Task: estimate the harmonic transition-state theory on r2SCAN+rVV10//rev-vdW-DF2 result for the reaction Rh(Me-amd)(CO)2* → Rh(Me-amd)(CO)* + CO* on Rh(111) precovered with 10.2 Si per nm² (1.57 nm² cell, Me-amd: N,N'-dimethylacetamidinate) (remark: the same calculation in rev-vdW-DF2 missed its lab check on clean surfaces' barriers; the barrier may be too high, as the path starts above the reactants' lowest state; the slab's lower magnetic state isn't used; may be too fast, as any rise to the separated fragments isn't counted).
Answer: log10 of the reaction probability per incident gas molecule at 300 °C 0.0

Q: What does harmonic transition-state theory on r2SCAN+rVV10//rev-vdW-DF2 give for the dissociation of adsorbed MoCl5 into adsorbed MoCl4 and Cl on Al-precovered Mo(110) (14.3 Al atoms per nm²) (slab cell with a surface area of 1.12 nm²) (remark: the same calculation in rev-vdW-DF2 missed its lab check on clean surfaces' barriers; may be too fast, as any rise to the separated fragments isn't counted)?
A: The log10 of the reaction probability per incident gas molecule at 300 °C is 0.0.

Task: estimate the harmonic transition-state theory on optB88-vdW//rev-vdW-DF2 result for the reaction PtF6* → PtF5* + F* on Si-terminated PtSi(011) (axes b < a < c) precovered with 3.8 CH3 per nm² (slab cell with a surface area of 1.58 nm²) (remark: the same calculation in rev-vdW-DF2 missed its lab check on clean surfaces' barriers; any barrier to entering the layer is left out; no saddle, as the path falls straight to the products; may be too fast, as any rise to the separated fragments isn't counted; further bonds break past the saddle).
Answer: log10 of the reactive sticking coefficient at 300 °C, neglecting site blocking by the layer 0.0

Task: estimate the harmonic transition-state theory on RPBE//rev-vdW-DF2 result for SiH3Cl* → SiH2Cl* + H* on Si-terminated IrSi(011) (b < a < c) with 5.1 F nm⁻² preadsorbed (slab cell with a surface area of 1.57 nm²) (remark: any barrier to entering the layer is left out).
Answer: log10 of the reactive sticking coefficient at 300 °C, neglecting site blocking by the layer -7.1